Calculated properties

Crystal	Space group	Case	Method	Remark	Result
trigonal Cd9Ni20	P321	-	r²SCAN	the magnetic order is undecided	maximum local moment m_max 0.83 Bohr magnetons; magnetization 0.41 T; magnitude of the spin polarisation of the Fermi-level density of states 64 %; energetic preference for ferromagnetism over the lowest-lying alternative ordering 0.0 meV per magnetic atom
tetragonal AlMo2Tc3W	P42/mmc	-	r²SCAN	-	G 116 GPa; Young's modulus E 305 GPa
rhombohedral B4MgN2Sc3	R-3m	spin-orbit: if heavy	r²SCAN	-	phonon-limited resistivity at 300 K along the most conductive direction (r2SCAN, with any spin-orbit correction) 19.05 μΩ-cm; ρ_max/ρ_min over directions (r2SCAN, SOC-corrected where applicable) 1.86; phonon-limited resistivity at 77 K from the Ziman formula (r2SCAN, including any spin-orbit correction) 0.70 μΩ-cm; phonon-limited temperature coefficient of resistivity α (300 K) 0.556 % per K; Drude momentum relaxation time of electrons at 300 K in r2SCAN, with any spin-orbit coupling correction included 20.5 fs; plasma energy ħω_p calculated with r2SCAN, including any SOC shift 3.25 eV
tetragonal CdSnTe4Tl2	I-42m	-	HSE06	-	computed direct gap E_g^dir 1.10 eV; computed band-gap energy (incl. SOC) 0.89 eV
trigonal CuS2Sc	P3m1	-	r2SCAN+rVV10	-	G 41 GPa; Young's modulus E 107 GPa
monoclinic Mg2O15Ti5Zn3	Cc	-	r2SCAN+U, at 0 K, by one route	-	spontaneous electric polarisation (P_s) 97.2 μC/cm²
tetragonal C2LiSi	I-4m2	-	GW (G₀W₀@r2SCAN)	-	computed bandgap energy 3.3 eV
orthorhombic HgO4Zn3	Pmn21	-	r²SCAN	-	mean atomic volume 13 Å³ per atom
trigonal In2Pd5Zn2	P-3m1	-	r²SCAN	-	computed bandgap energy 0.0 eV
monoclinic B2Ge2O7	C2/m	-	HSE06	-	computed direct gap E_g^dir 5.02 eV; computed band-gap energy (incl. SOC) 4.80 eV; crystal density 5.00 g/cc; energy relative to competing phases 152 meV/atom
trigonal P2S4SrY5	P-3m1	-	r²SCAN	-	mean atomic volume 23 Å³ per atom
cubic zirconium monosilicide (ZrSi)	F-43m	-	r2SCAN+rVV10	-	net magnetic moment μ 0.0 Bohr magnetons per atom